* orthorhombic La6GaAl2 (space group Immm, orthorhombic): r2SCAN Al–Al nearest-neighbor distance 2.62 Å, shortest La–Al bond length 3.16 Å, shortest La–Ga bond length 3.25 Å